Simulation summary

compound & space group & functional & heat of formation [eV per atom] \\
\hline
Ga1 Mn1 N2 & I-42d, No. 122 & r²SCAN & -0.42 \\
Pt4 Si1 & Ccce, No. 68 & r²SCAN & -0.34 \\
SrZnO & Cmcm & r²SCAN & -1.65 \\
MnCo2As & Cmcm & r²SCAN & -0.20 \\
Mg1 Se5 Si2 & C2/m, No. 12 & r2SCAN+rVV10 & -0.71 \\
B1 Ni1 Ta1 & Cmcm, No. 63 & revTPSS & -0.67 \\
Bi1 Sc1 Te3 & P6_3mc, No. 186 & r2SCAN+rVV10 & -0.83 \\
LiHfPtAl & F-43m & r²SCAN & -0.96 \\